O vacancy near an interface of the HfO₂/SiO₂/Si(001) stack, 2.6 Å into the amorphous SiO2 from interface 1, the upper (001) face of Si against SiO2, total charge 0, reaction: among the atoms of Si-Si + HF, a step that breaks F-H and forms Hf-O, O-Hf, Si-H and Si-F by HISS (remark: one path at one site in one model; a more direct path may be much lower; not checked against measurements) → barrier height for the reverse reaction 4.91 eV
otherwise H-covered Si(110), reaction SiH2CH3* + H* → SiH2* + CH4(g) (elimination from an adsorbed fragment; the group's CH3 leaves with the other site's H) at two bonded surface atoms (Si-SiH2CH3 and Si-H), 1.25 nm² cell by r2SCAN+rVV10 (remark: not checked against measurements; the path's product lies well above the lowest) → E(TS) − E(adsorbed products) 0.67 eV
α-quartz SiO2(0001) with 9.7 geminal silanols per nm², etch step (*O)2Si(OH)2 + HI(g) → (*O)2SiI(OH) + H2O(g) (HI replacing OH), 1.44 nm² cell by ωB97M-V//r2SCAN+rVV10 (remark: r2SCAN+rVV10 missed its lab check on barriers; a higher saddle may lie on the way; the saddle covers only a later part of the step; the saddle covers only part of the step) → reverse reaction barrier with the products still adsorbed 0.67 eV
near-interface Si dangling bond with three C back-bonds at SiO₂/4H-SiC(11̄00), 0.3 Å into the 4H-SiC from interface 2, total charge 0, reaction: Si• + H2 → Si-H + H by r2SCAN (remark: one path at one site in one model; the end was held apart, and is no minimum; a doubtful saddle; no saddle lies above both ends; the same calculation in HSE06 missed its lab check) → barrier height for the reverse reaction 0.00 eV
Si0.5Ge0.5(100)-(2×1), with one Cl on each dimer atom, etch step (*Si)GeCl3 + HCl(g) → *SiH + GeCl4(g) (HCl breaking the last Ge-Si back bond; once the site has reacted with 2 Cl2), at a site where one Ge atom starts bonded to Cl at 2.17, Cl at 2.17, Cl at 2.17, Si at 2.52 Å, 1.22 nm² cell by rev-vdW-DF2//r2SCAN+rVV10 (remark: r2SCAN+rVV10 missed its lab check on barriers; a barrierless path may exist; a higher saddle may lie on the way; includes the strain of a crowded layer; one random arrangement of the alloy; the saddle covers only a later part of the step; the saddle covers only part of the step) → reverse reaction barrier with the products still adsorbed 2.30 eV
AlN(10-10), with one NH2 on each top Al and one H on each top N, etch step *Al + *NH2 + HF(g) + HF(g) → *Al-F + HF(g) + NH3(g) (HF turning NH2 into NH3, with a second HF as the proton's relay), 0.93 nm² cell by HSE06-D3(BJ)//r2SCAN+rVV10 (remark: not checked against measurements; a higher saddle may lie on the way; the saddle covers only a later part of the step; the saddle covers only part of the step) → E(TS) − E(adsorbed products) 0.06 eV
O vacancy close to the Si(001)/SiO₂ interface, 0.0 Å into the Si from interface 1, total charge 0, reaction: Si-Si + H2 → Si-H + H-Si by HISS (remark: one path at one site in one model; the products have a lower arrangement; not checked against measurements) → barrier height for the reverse reaction 1.91 eV
SiO₂/Si₀.₇₅Ge₀.₂₅(110) interface with the Si₀.₇₅Ge₀.₂₅ strained to Si, Si dangling bond (backed by three Si, a centre of the Pb family) near the interface, 0.7 Å into the Si0.75Ge0.25 from interface 2, total charge +1, reaction: Si-H → bare Si + H in a nearby bond by r2SCAN (remark: one path at one site in one model; an end point may not be fully relaxed; the same calculation in HSE06 missed its lab check) → barrier height for the reverse reaction 0.62 eV